Calculated properties

| crystal | symmetry | case | method | remark | result |
|---|---|---|---|---|---|
| YIr2Si2 | I4/mmm | - | r2SCAN | - | average second-order on-site IFC of Y atoms 104 N/m; average second-order on-site IFC of Ir atoms 278 N/m; average second-order on-site IFC of Si atoms 220 N/m |
| Mg2V2O7 | P-1 | at 300 K | r2SCAN | - | phonon frequency below which 50% of the heat is carried 81 cm-1; phonon frequency below which 90% of the heat is carried 316 cm-1 |
| Ba4 Bi1 O1 Sb1 | I4mm | absolute temperature 300 K | r2SCAN+rVV10 | - | lattice thermal conductivity along the a axis 1.5 W/mK; lattice thermal conductivity along the b axis 1.5 W/mK; lattice thermal conductivity κl in the c direction 0.91 W/mK |
| 4H-SnS2 | P63mc | at 600 K | r2SCAN+rVV10 | - | lattice contribution to the thermal conductivity along a within one grain of size 100 nm 5.4 W/mK; κL ∥ b (within one 100 nm grain) 5.4 W/mK; lattice contribution to the thermal conductivity along c within one grain of size 100 nm 0.59 W/mK |
| C1 Re2 Si2 Th2 | C2/m | - | r2SCAN with spin–orbit coupling | The undoped crystal's own electrons and holes change the coefficient by 10 μV/K or more up to 10²¹ per cm³ at 300 K, up to 10²¹ at 600 K and up to 10²¹ at 900 K, and the second set's often at heavier doping and lower temperature too. Those values, of which some even have their sign reversed, hang on the overlap, and on giving electrons and holes the same relaxation time. r2SCAN can close a real gap. HSE06 gives these bands no gap | intrinsic S at T = 300 K (DOS scattering model) 16 μV/K; intrinsic S at T = 600 K (DOS scattering model) 13 μV/K; intrinsic S at T = 900 K (DOS scattering model) 10 μV/K |
| ZnSeO4 | Cmcm | - | r2SCAN | - | theoretical band gap Eg 2.9 eV |
| Ir1 Mg1 O6 Ta1 | P4₂nm | absolute temperature 600 K | r2SCAN | - | lattice contribution to the thermal conductivity along a within one grain of size 100 nm 3.4 W/mK; κL ∥ b (within one 100 nm grain) 3.4 W/mK; lattice contribution to the thermal conductivity along c within one grain of size 100 nm 3.0 W/mK |
| Cs2KRh(CN)6 | P21/c | - | HSE06 | - | electronic dielectric constant 2.31; RI 1.52; birefringence 0.013; optical reflectivity at photon energies below Eg 0.043; αe 26.0 Å³ per formula unit |
| Ho1 K3 O8 V2 | P3̄m1 | p-type transport | r2SCAN with spin–orbit coupling | - | (S²σ/τ)_max at T = 300 K 24 ×10¹⁰ W/(m K² s); (S²σ/τ)_max at T = 600 K 30 ×10¹⁰ W/(m K² s); (S²σ/τ)_max at T = 900 K 30 ×10¹⁰ W/(m K² s) |
| orthorhombic potassium calcium trifluoride | Pnma | p-type transport | r2SCAN with spin–orbit coupling | The holes are so heavy that they may hop rather than move in bands, which the calculation assumes | S (900 K, doping 1e+18 cm⁻³) 979 μV/K; S (900 K, doping 1e+19 cm⁻³) 781 μV/K; S (900 K, doping 1e+20 cm⁻³) 582 μV/K; S (900 K, doping 1e+21 cm⁻³) 384 μV/K |
| monoclinic bismuth scandium oxide | - | - | r2SCAN | - | largest linear electro-optic coefficient 0.00 pm/V; maximum electro-optic figure of merit n³r 0.00 pm/V; highest n³r normalized by the relative permittivity in the field direction 0.00 pm/V |
| 4H-SiC | P63mc | at 300 K | r2SCAN | - | phonon frequency below which 50% of the heat is carried 175 cm-1; phonon frequency below which 90% of the heat is carried 362 cm-1 |
| ζ-divanadium pentoxide | - | absolute temperature 300 K | r2SCAN | - | median group velocity of heat-carrying phonons along the direction of highest thermal conductivity 2.7 km s⁻¹; τ_median of heat carriers along the axis of largest κ 4.1 ps |
| Ag1 Cr2 O8 Y1 | I4̄ | p-type transport | r2SCAN with spin–orbit coupling | The undoped crystal's own electrons and holes change the coefficient by 10 μV/K or more up to 10¹⁸ per cm³ at 900 K, and the second set's often at heavier doping and lower temperature too. Those values hang on the gap, and on giving electrons and holes the same relaxation time. r2SCAN usually makes a gap too narrow. HSE06 gives these bands a gap of 2.37 eV; The holes are so heavy that they may hop rather than move in bands, which the calculation assumes | (S²σ/τ)_max at T = 300 K 10 ×10¹⁰ W/(m K² s); (S²σ/τ)_max at T = 600 K 12 ×10¹⁰ W/(m K² s); (S²σ/τ)_max at T = 900 K 11 ×10¹⁰ W/(m K² s) |
| Fe1 Ru1 Si1 Ti1 | F4̄3m | - | r2SCAN | - | largest squared electromechanical coupling factor for thickness-shear vibration 0.0 %; largest thin-film piezoelectric coefficient e31,f 0.02 C/m²; maximum piezoelectric energy-harvesting figure of merit (FOM) 0 GPa |
| S2 Se2 Sn3 | C2/m | absolute temperature 600 K | r2SCAN+rVV10 | - | phonon frequency below which 50% of the heat is carried 35 cm-1; phonon frequency below which 90% of the heat is carried 133 cm-1 |